the reaction Hf(HN(CH3)2)(N(CH3)2)2(NH)* → Hf(N(CH3)2)2(NH)* + HN(CH3)2* on Hf/N-terminated HfN(100) was studied in r2SCAN+rVV10//rev-vdW-DF2 (remark: this method puts whole depositions too far uphill; the program warned about an electronic state), where its reaction energy (each species adsorbed separately) equals -0.01 eV.
the gas-phase reaction AlHMe2 + H2O → AlHMe(OH) + CH4 was studied in ωB97M(2)//PBE0-D3(BJ) (remark: not checked against measurements), where its reaction enthalpy at 298 K equals -145.4 kJ/mol.
Within transition-state theory on optB88-vdW//r2SCAN+rVV10, the reaction [C4H10O3P]H* + Hf(NEtMe)4 → [C4H10O3P]Hf(NEtMe)3* + HNEtMe (Hf(NEtMe)4 = tetrakis(ethylmethylamido)hafnium) at a full inhibitor layer of butylphosphonic acid (bound by BuPO3H2 → PC4H10O3* + ½ H2; 5.7 per nm²), less one molecule per cell, on Ru(0001) (clean surface) (in-plane cell area 1.57 nm², pressure of the gas 10 Pa) (remark: not checked against measurements; a higher saddle may lie on the way; from a constrained structure, not a true saddle; the reference layer relaxed to a lower form; with estimated vibrations) is found to have a Arrhenius activation energy of the reaction from the adsorbed state (250 °C) of 1.77 eV, a log10 of the rate constant of the reaction from the adsorbed state in s⁻¹ (250 °C) of -7.3 and a log10 of the reaction probability per collision (250 °C) of -19.7.
Within scalar-relativistic MP2, the In–Tl pair (neutral atoms, isolated) (collision: head-on, energy: CM frame, electronic state: lowest found) (remark: not checked against measurements) is found to have a distance of closest approach (at 300 eV) of 1.028 Å.